DFT results

* TiPt2Ni (I-4m2): PBEsol resistivity from phonons at 300 K (in the basal plane) 29.30 μΩ cm, resistivity from phonons at 300 K (along c) 16.75 μΩ cm, electron-phonon coupling constant λ 0.225, electrons' mean free path at 300 K 7.517 nm
* LaCeIr₂Ga₆ (Amm2), (001)-plane biaxial strain: +1%: r²SCAN longest distance from La to its first shell of neighbours 3.425 Å, strain normal to the (001) plane -1.166 %
* Ta₃NbV₆Al₂ (R3m): r²SCAN density of states within about 0.4 eV of the Fermi level 1.035 states/eV per atom, highest zone-centre vibration of the computed cell 463.5 cm⁻¹, energy of mixing from Nb2V3Al and Ta2V3Al in the R-3m structure 0.315 meV/atom
* NbCoSi (P4/nmm): MACE-MPA-0 (machine-learned potential) shear modulus (Hill average) 103.7 GPa, Young's modulus (Hill average) 264.8 GPa, elastic constant C11 308.6 GPa, elastic constant C12 143.0 GPa, elastic constant C13 150.0 GPa, elastic constant C33 277.9 GPa